Computed values

PBE+D3(BJ) run on AlIn3P4 [P-43m], neutral In-on-P antisite, 32-atom cell (remark: doubtful: the moment doesn't fit the electron count, so bands are partly filled on this k-mesh) finished: net spin moment of the cell = 0.904 μB, largest spin moment on one atom = 0.229 μB
LDA run on MgZn₃O₄ [P3m1, trigonal], neutral Zn vacancy defect (Vac_Zn) (site 1 of 3), 32-atom supercell (remark: doubtful: the moment doesn't fit the electron count, so bands are partly filled on this k-mesh) finished: net spin moment of the cell = 1.776 μB, largest spin moment on one atom = 0.364 μB
PBE run on beta-Sn3N4 [P63/m], Ge substituting for N (site 2 of 2), 1 in 16 (remark: doubtful) finished: net spin moment of the cell = 0.323 μB, largest spin moment on one atom = 0.015 μB
PBEsol run on Ge₅Si₇ [Cm, monoclinic], neutral Si vacancy defect (Vac_Si) (site 2 of 7), 36-atom supercell (remark: doubtful) finished: net spin moment of the cell = 0.333 μB, largest spin moment on one atom = 0.063 μB
PBE run on CsSbS2 [P21/c], Cl substituting for S (6-fold site), 6.25% Cl finished: net spin moment of the cell = 1.003 μB, largest spin moment on one atom = 0.278 μB
rev-vdW-DF2 run on β-gallium(II) sulfide, Hg replacing Ga (Hg_Ga), Hg doping level: 6.25% (remark: doubtful: the moment doesn't fit the electron count, so bands are partly filled on this k-mesh) finished: net spin moment of the cell = 0.555 μB, largest spin moment on one atom = 0.032 μB
LDA run on tetragonal magnesium orthotitanate, N replacing O (N_O) (next to 3 Mg and 1 Ti), 1 out of 16 finished: net spin moment of the cell = 1 μB, largest spin moment on one atom = 0.472 μB
AM05 run on cobalt aluminum oxide spinel, neutral Co-on-Al antisite defect (Co_Al), 28-atom supercell finished: net spin moment of the cell = 0.000 μB, largest spin moment on one atom = 2.495 μB
PBEsol run on ZrTiO4 [I-4m2], Ta substituting for Ti, under -1% of biaxial strain in the (001) plane, 1 in 5 (remark: doubtful) finished: net spin moment of the cell = 0.122 μB, largest spin moment on one atom = 0.033 μB
revPBE run on FeNiI₄, Te replacing I (Te_I) (next to 3 Ni) in a sheet, Te doping level: 4.17% finished: net spin moment of the cell = 33.09 μB, largest spin moment on one atom = 3.408 μB
PBEsol run on Na₄FeO₄ (sodium ferrate(IV)) [P1̄, triclinic], Mg replacing Na (Mg_Na) (site 3 of 4), Mg doping level: 12.5% finished: net spin moment of the cell = 9 μB, largest spin moment on one atom = 3.733 μB
PBE run on TiNbCo₄ [F4̄3m, cubic], neutral Nb vacancy defect (Vac_Nb), 24-atom supercell (remark: doubtful) finished: net spin moment of the cell = 9.981 μB
PBE run on RbBe2BO3F2 [R32], neutral Be vacancy, 36-atom cell finished: net spin moment of the cell = 2 μB, largest spin moment on one atom = 0.316 μB
LAK run on HfTiS4 [Pc], Cl substituting for S (site 4 of 4), 1 in 16 finished: net spin moment of the cell = 1.005 μB, largest spin moment on one atom = 0.795 μB
mBJ run on Al₂NP [P3m1, trigonal], neutral Al vacancy defect (Vac_Al) (4-fold site), 36-atom supercell (remark: doubtful) finished: net spin moment of the cell = 1 μB
PBE run on ScAl3N4 [Pm], Si substituting for N (site 2 of 4), 6.25% Si finished: net spin moment of the cell = 0.999 μB, largest spin moment on one atom = 0.200 μB
r2SCAN run on Mg₃ZnO₄ [Cmmm, orthorhombic], neutral Mg vacancy defect (Vac_Mg) (site 1 of 2), 32-atom supercell finished: net spin moment of the cell = 2 μB, largest spin moment on one atom = 0.176 μB
LDA+U run on rutile titania, vanadium replacing Ti, 1 out of 8 (remark: doubtful) finished: net spin moment of the cell = 1 μB
PBEsol run on rhombohedral lanthanum oxyfluoride, neutral F vacancy defect (Vac_F), 24-atom supercell finished: net spin moment of the cell = 1 μB, largest spin moment on one atom = 0.048 μB
r2SCAN run on Ga₃Al₂As₄Sb [Cm, monoclinic], neutral Al vacancy defect (Vac_Al) (next to 4 As), 30-atom supercell (remark: doubtful: the moment doesn't fit the electron count, so bands are partly filled on this k-mesh) finished: net spin moment of the cell = 0.556 μB, largest spin moment on one atom = 0.119 μB
LDA run on spinel CdAl2S4 [Fd-3m], neutral Cd vacancy, 28-atom cell (remark: doubtful: the moment doesn't fit the electron count, so bands are partly filled on this k-mesh) finished: net spin moment of the cell = 1.221 μB, largest spin moment on one atom = 0.135 μB
PBEsol run on MgZnW₂O₈ [P2, monoclinic], Cl replacing O (Cl_O) (site 3 of 4), 1 out of 16 finished: net spin moment of the cell = 1 μB, largest spin moment on one atom = 0.593 μB
PBEsol run on MgZnSi2O6 [R3], neutral Mg vacancy, 40-atom cell finished: net spin moment of the cell = 2 μB, largest spin moment on one atom = 0.148 μB
r2SCAN run on HfSn₃O₈ [C222, orthorhombic], neutral Sn vacancy defect (Vac_Sn) (site 1 of 2), 36-atom supercell finished: net spin moment of the cell = 4 μB, largest spin moment on one atom = 0.758 μB